DFT results

Formula	Case	Method	Remark	Result
α-cristobalite SiO2(101) with 4.9 single silanols per nm²	reaction O-Zr(NEtMe)3* + H2 → O-ZrH(NEtMe)2* + HNEtMe (co-reactant's ligand exchange; following O-H* + Zr(NEtMe)4 → O-Zr(NEtMe)3* + HNEtMe; the grafted Zr is bonded to one O and one OH of the surface), 1.63 nm² cell	HSE06-D3(BJ)//r2SCAN+rVV10	-	energy of the slab's lowest unoccupied state relative to the vacuum level after reaction and removal of any gas-phase product -1.03 eV
hydrogen-passivated Ge(100)-2×1 surface with one hydrogen atom on each dimer atom	etch step (*Ge)2(*GeH)Ge• + CHF3(g) → (*Ge)2(*GeH)GeF + CHF2(g) (the dangling bond taking F from CHF3), simulation box with 1.28 nm² in-plane area	r2SCAN+rVV10	its k-points omit Γ, so the gap may be too wide	slab LUMO energy vs. vacuum after reaction, with any gas-phase product removed -3.83 eV